formula & space group & method & remark & calculated E$_{gap}$ [eV] \\
\hline
trigonal cobalt aluminum silicide (Co$_{2}$AlSi$_{2}$) & P$\bar{3}$m1 & DFT (PBEsol) & - & 0.0 \\
MnAl2TiO6 & R3 & AM05 & not the ground state & 1.3 \\